According to PBEsol ΔSCF on r²SCAN geometries, the lithium–sulfur complex (Li_Ga–S_O) in β-Ga2O3 (C2/m, monoclinic) (charge +2, on the Ga site with 6 O at 1.94 to 2.07 Å and the O site with 4 Ga at 1.87 to 2.07 Å, atom: O with 1 S at 1.60 Å and 1 Ga at 1.92 Å, 1.6 Å from the defect) (remark: such values missed their lab check) has a core-level O 1s binding-energy shift (relative to the same site in the perfect crystal) of 2.40 eV and a core-level O 1s binding-energy shift (relative to the mean over O's sites in the perfect crystal) of 2.18 eV. According to r²SCAN ΔSCF on HSE06 geometries, an O atom (bonded to 1 Si at 1.69 Å and 2 Al at 1.87 to 1.88 Å; 2.8 Å from the defect's centre; 0.1 Å into the amorphous SiO2 from the interface) at an O vacancy with added 2 H (charge +2; 1.8 Å into the amorphous Al2O3 from the interface) in a stack of a-Al2O3 on a-SiO2 (remark: atoms' shifts narrowly missed their lab check; one small model of the interface; includes a wider rearrangement of the stack; includes this model's interface dipole) has a core-level O 1s binding-energy shift (relative to the mean line inside the amorphous Al2O3 without the defect) of 2.01 eV. At the HSE06 ΔSCF on r²SCAN+rVV10 geometries level, an O atom (in a molecule with no bond to the surface; bonded to C and Si; accepting an H bond from O; one of 2 alike) of intact adsorbed SiHMe(OEt)2 on silanol-terminated SiO2 (α-cristobalite, (101) face) with 4.9 single ≡Si–OH sites per nm² (at a coverage of 0.61/nm²) (remark: not checked against measurements) shows a core-level O 1s binding-energy shift (relative to O bonded to C and Si in gaseous SiHMe(OEt)2) of 0.57 eV. According to PBEsol ΔSCF on HSE06 geometries, an O atom (bonded to 2 Si at 1.62 to 1.63 Å with an angle of 149°; 2.7 Å from the defect's centre; at the Si0.75Ge0.25/SiO2 interface at the channel's lower face) at a Si dangling bond (backed by two Ge and one O) with added CH3 (charge 0; 1.1 Å into the amorphous SiO2 from the Si0.75Ge0.25/SiO2 interface at the channel's lower face) in a stack of HfO2/SiO2 on Si0.75Ge0.25(001) strained to Si (remark: atoms' shifts narrowly missed their lab check; one small model of the interface; the alloy is an ordered stand-in) has a core-level O 1s binding-energy shift (relative to the mean line inside the amorphous SiO2 on the channel's upper face without the defect) of -1.24 eV, an initial-state part of the O 1s shift (relative to the mean line inside the amorphous SiO2 on the channel's upper face without the defect) of -0.26 eV and a final-state (screening) part of the O 1s shift (relative to the mean line inside the amorphous SiO2 on the channel's upper face without the defect) of -0.98 eV. According to HSE06 ΔSCF on r²SCAN geometries, an O atom (neighbours In at 2.05 Å (which has 5 O), In at 2.16 Å (5 O), Zn at 2.16 Å (5 O), Zn at 2.30 Å (4 O); 2.85 Å from the defect) at an O vacancy holding one H (charge +1; as H on metal; the missing O was bonded to 2 In and 1 Zn; nearest metals Zn at 1.9 Å, In at 2.2 Å, In at 2.5 Å, Zn at 3.2 Å and In at 3.2 Å) in amorphous indium zinc oxide with an atomic In:Zn ratio of 5:1 (remark: not checked against measurements; a learned potential made the glass; without the cell's charged background, about 0.2 eV higher per unit of positive charge) has a core-level O 1s binding-energy shift (relative to its element's mean in the defect-free film) of -0.07 eV. According to LAK ΔSCF on r²SCAN geometries, an O atom (neighbours Zn at 1.91 Å (which has 4 O), Zn at 1.93 Å (4 O), In at 2.06 Å (5 O)) in amorphous In-Ga-Zn oxide (In:Ga:Zn = 1:1:2) (defect-free, quenched sample 7) (remark: not checked against measurements; a learned potential made the glass) has a core-level O 1s binding-energy shift (relative to its element's mean in the defect-free film) of -0.38 eV. According to r²SCAN ΔSCF on HSE06 geometries, an O atom (bonded to 2 Si at 1.67 to 1.71 Å and 1 Hf at 2.79 Å; 5.0 Å from the defect's centre; 1.1 Å into the amorphous SiO2 from the interface) at an O vacancy (charge +2; 2.5 Å into the monoclinic HfO2 from the interface) in a stack of m-phase HfO2(001) on an amorphous SiO2 layer (remark: atoms' shifts narrowly missed their lab check; one small model of the interface) has a core-level O 1s binding-energy shift (relative to the same atom without the defect) of 0.89 eV. At the LAK ΔSCF on r²SCAN geometries level, an O atom (neighbours Ga at 1.81 Å (which has 4 O), Ga at 1.82 Å (4 O), Zn at 2.10 Å (4 O); 2.58 Å from the defect) at interstitial H (charge -1; as H on metal; nearest metals Zn at 1.7 Å, Zn at 1.7 Å, Ga at 3.1 Å, Ga at 3.2 Å and Ga at 3.4 Å) in amorphous gallium zinc oxide with an atomic Ga:Zn ratio of 1:1 (remark: not checked against measurements; a learned potential made the glass; usually not the lowest form at this charge; without the cell's charged background, about 0.2 eV higher per unit of positive charge) shows a core-level O 1s binding-energy shift (relative to its element's mean in the defect-free film) of -0.27 eV.